First-principles data

According to GFN1-xTB (tight binding), ordered Si<sub>1.5</sub>Ge<sub>0.5</sub>C (space group P3m1) (at 10 gigapascals) has a calculated energy gap of 0.00 eV.
According to mBJ, MgCdZn4O6 (space group P2/m) (+0.8% biaxial strain in the (001) plane) has a calculated energy gap of 2.49 eV.
At the PBEsol level, Cs<sub>4</sub>As<sub>3</sub>Cl<sub>3</sub> (space group Cm) ((001) biaxial strain, ε = +2%) shows a calculated energy gap of 0.44 eV.
According to HSE06, LiVI<sub>2</sub>F (space group P2/m) has a calculated energy gap of 2.87 eV.
At the PBE0@PBE level, K2ZnZrO4 (space group F-43m) (at 3 GPa) shows a calculated energy gap of 4.25 eV.
According to HSE06@PBE, NaLiTa2O6 (space group R32) has a calculated energy gap of 4.88 eV.
According to HSE06@PBE, cubic ZrMgF<sub>6</sub> (at 20 gigapascals) has a calculated energy gap of 10.14 eV.
At the PBEsol level, HfZrTi2W8 (space group P3m1) (-2.4% biaxial strain in the (0001) plane) shows a calculated energy gap of 0.00 eV.
At the PBEsol level, ThGeTe (space group I4/mmm) shows a calculated energy gap of 0.00 eV.
According to WC, SnAgNi<sub>2</sub> (space group Fm-3m) (fixed Ni<sub>2</sub>MnSn cell) has a calculated energy gap of 0.00 eV.
According to PBE, TaNbSe5 (space group Pmm2) has a calculated energy gap of 0.00 eV.
According to HSE06@PBE, ordered Mg<sub>0.5</sub>Hg<sub>0.5</sub>Se (space group R3m) ((0001) biaxial strain, ε = -0.8%) has a calculated energy gap of 0.98 eV.
According to SCAN, ordered CaZr<sub>0.5</sub>Ti<sub>0.5</sub>O<sub>3</sub> (space group Fm-3m) has a calculated energy gap of 2.95 eV.
According to GW (G0W0 from PBE), ordered Cd<sub>0.5</sub>Zn<sub>0.5</sub>Te (space group P-4m2) has a calculated energy gap of 1.69 eV.
According to rVV10, ordered GaTe<sub>0.25</sub>Se<sub>0.25</sub>S<sub>0.5</sub> (space group P3m1) ((0001) biaxial strain, ε = +1.5%) (remark: doubtful: the gap is so narrow that the bands may be crossed or inverted) has a calculated energy gap of 0.14 eV.
According to HSE06@PBE, ordered CdS<sub>0.125</sub>Se<sub>0.125</sub>Te<sub>0.75</sub> (space group Pmm2) ((100) biaxial strain, ε = -0.5%) has a calculated energy gap of 1.19 eV.
According to HSE06@PBE, SnPbO<sub>2</sub> (space group P4mm) (uniaxial strain ε = +2% along [001]) has a calculated energy gap of 1.18 eV.
At the HSE06 level, ordered Hf<sub>0.5</sub>Zr<sub>0.25</sub>Ti<sub>0.25</sub>O<sub>2</sub> (space group C222) ((001) biaxial strain, ε = +0.5%) shows a calculated energy gap of 4.63 eV.
At the HSEsol level, CaCNSb (space group R3m) (fixed CaCNAs cell) shows a calculated energy gap of 0.57 eV.
At the PBEsol level, AlCu<sub>2</sub>Ag (space group R-3m) shows a calculated energy gap of 0.00 eV.
At the rev-vdW-DF2 level, Mo<sub>2</sub>WNbSe<sub>8</sub> (space group P-6m2) (+1.5% axial strain along [1-100] at fixed cross-section) shows a calculated energy gap of 0.00 eV.
At the HSE06 level, Ta<sub>2</sub>HfPbSe<sub>8</sub> (space group Cm) shows a calculated energy gap of 0.67 eV.
At the r2SCAN level, ordered Sn<sub>0.5</sub>Si<sub>1.5</sub>GeC (space group Pmm2) shows a calculated energy gap of 0.00 eV.
According to optB88-vdW, SrC<sub>2</sub>-II (space group C2/c) (uniaxial strain ε = -1% along [001]) has a calculated energy gap of 2.07 eV.